First-principles data

With r²SCAN+rVV10, we obtain for the etch step (*O)3SiF + HCl(g) → (*O)2SiClF + *OH (HCl breaking the Si-O back bond) on amorphous SiO2 with 4.1 F per nm² (at the Si that starts bonded to F at 1.56, O at 1.61, O at 1.62 and O at 1.64 Å, whose 1.64 Å bond breaks, 1.45 nm² cell) (remark: one patch of a glass that a learned potential made; one site of one small amorphous model; the surface is metastable, as it has a lower form) a zero-point correction to the activation barrier (from the adsorbed state) of 0.01 eV, a zero-point correction to the transition-state energy (relative to the separated reactants) of 0.05 eV, a zero-point correction to the adsorption energy before reaction of 0.03 eV and a zero-point correction to the reaction energy (from the separated reactants to the product) of 0.11 eV. With r²SCAN+rVV10, we obtain for the etch step (*N)3Si(NH2) + HF(g) → (*N)3SiF + NH3(g) (HF replacing NH2, with a neighbouring group of the surface as the proton's relay) on a-Si3N4 surface model with 4.3 NH2 sites and 4.3 NH sites per nm² (at the Si that starts bonded to N at 1.72, N at 1.75, N at 1.77 and N at 1.77 Å, whose 1.72 Å bond breaks, 1.16 nm² cell) (remark: one patch of a glass that a learned potential made; one site of one small amorphous model; the surface is metastable, as it has a lower form) a zero-point correction to the activation barrier (from the adsorbed state) of 0.05 eV, a zero-point correction to the transition-state energy (relative to the separated reactants) of 0.14 eV and a zero-point correction to the adsorption energy before reaction of 0.1 eV.